(V_O + 2H) defect near the interface of Al2O3 with the GaN(0001) substrate, 1.1 Å into the amorphous Al2O3 from interface 1, the Ga face, (0001), of GaN against Al2O3; HSE06 (remark: one site in one model; includes a wider rearrangement of the stack; a lower structure may be missing; not checked against measurements); binding energy (positive if bound) relative to 2 separate atoms of interstitial H 5.1 Å into the amorphous Al2O3 (Fermi level at mid-gap of GaN): -1.95 eV